DFT results

Calculations on intermetallic Co11Pb5 (Pm-3m, no. 221) with HSE06 yield a mean density of states in a window of roughly ±0.4 eV centred on E_F of 0.524 states/eV per atom, a spin polarisation near the Fermi level of -60.96 % and a largest on-site spin moment of 1.992 μB.

With GFN1-xTB (tight binding), we obtain for C3Ge2Si3 (Amm2, no. 38) a mean density of states in a window of roughly ±0.4 eV centred on E_F of 0.096 states/eV per atom.

Calculations on a substitutional P impurity at the vanadium site (P_V) in rutile vanadium(IV) oxide (P4_2/mnm, no. 136) (1-in-8 replacement) with PBEsol yield a mean density of states in a window of roughly ±0.4 eV centred on E_F of 0.439 states/eV per atom, a spin polarisation near the Fermi level of 70.91 %, a net μ_spin per cell of 7.99 μB and a largest on-site spin moment of 0.993 μB.

With HSE06, we obtain for Ge substituting for As in Pd2AsTe (P21/c) (1 in 8) a mean density of states in a window of roughly ±0.4 eV centred on E_F of 0.368 states/eV per atom.

With r²SCAN, we obtain for a neutral vacant Ga site (VGa) (site 3 of 3) in As2BGa3N2 (Cm, no. 8) (32-atom supercell) a mean density of states in a window of roughly ±0.4 eV centred on E_F of 0.113 states/eV per atom.

Calculations on intermetallic Mg2La (P6_3/mmc, no. 194) with r²SCAN+SOC yield a mean density of states in a window of roughly ±0.4 eV centred on E_F of 0.964 states/eV per atom.

With PBEsol, we obtain for Pd substituting for Rh (next to 1 Co and 6 La) in La6Rh2CoPt (R3) (1 in 8) a mean density of states in a window of roughly ±0.4 eV centred on E_F of 0.752 states/eV per atom.

Calculations on a neutral Zr interstitial in ZrPd5As (P4/mmm) (28-atom cell) with MGGAC yield a mean density of states in a window of roughly ±0.4 eV centred on E_F of 0.454 states/eV per atom.